Calculated properties

Task: estimate the DFT (PBEsol) result for ordered K0.5Cs0.5Cl0.5I0.5 (space group #123) (at 0.5 GPa).
Answer: average electron effective mass 0.40 m₀

Q: What does DFT (r2SCAN) give for NbLaBa2O6 (space group #12) (-2.4% biaxial strain in the (001) plane)?
A: The average electron effective mass is 0.82 m₀.

Q: What does DFT (r2SCAN) give for Hf2LaNaO6 (space group #121) (remark: doubtful)?
A: The average electron effective mass is 1.25 m₀.

Q: What does DFT (PBE) give for TiO2 (space group Fd-3m) (-1.5% biaxial strain in the (110) plane)?
A: The average electron effective mass is 0.91 m₀.
Experiment gives unstrained TiO2 (anatase, I41/amd) an electron mass of 1 m_e (single crystal).

Task: estimate the PBE+D3(BJ) result for AlB5N6 (space group #189).
Answer: average electron effective mass 1.01 m₀

Q: What does DFT (PBEsol) give for 15R-SiC (-1.5% biaxial strain in the (0001) plane)?
A: The average electron effective mass is 0.35 m₀.
Experiment gives unstrained SiC (15R, R3m) an electron mass of 1 m_e.

Task: estimate the DFT (PBE) result for NbBiLi2O6 (space group #148).
Answer: average electron effective mass 0.74 m₀

Task: estimate the DFT (PBEsol) result for ordered Ba0.5Ca0.5TiO3 (space group #38) (+2% biaxial strain in the (001) plane).
Answer: average electron effective mass 0.85 m₀

Q: What does DFT (PBEsol) give for ZrCaO3 (space group #99)?
A: The average electron effective mass is 0.65 m₀.

Q: What does MS2 give for a sheet of Mo4Se7S (+1% biaxial strain in its plane)?
A: The average electron effective mass is 0.50 m₀.

Q: What does WC give for ordered PbZr0.5Hf0.5O3 (space group #160) (+1.6% uniaxial strain along [0001], other dimensions held)?
A: The average electron effective mass is 0.36 m₀.

Q: What does DFT (PBEsol) give for SnCd3Se3Te (space group #156)?
A: The average electron effective mass is 0.11 m₀.

Q: What does GFN1-xTB (tight binding) give for α-Si3N4 (space group P31c) (-1.5% uniaxial strain along [0001])?
A: The average electron effective mass is 0.84 m₀.
Experimentally, Si3N4 (amorphous) has an electron mass of 0.5 m_e (film, approximate value).

Q: What does DFT (r2SCAN) give for AlInO3 (space group #8) (-2.25% uniaxial strain along [001], other dimensions held)?
A: The average electron effective mass is 0.29 m₀.

Task: estimate the DFT (PBEsol) result for Al6PAs2Sb3 (space group #156) (+0.75% biaxial strain in the (0001) plane).
Answer: average electron effective mass 0.23 m₀

Q: What does DFT (PBE) give for BiSi2NbO8 (space group #119) (+2.25% uniaxial strain along [001], other dimensions held)?
A: The average electron effective mass is 1.46 m₀.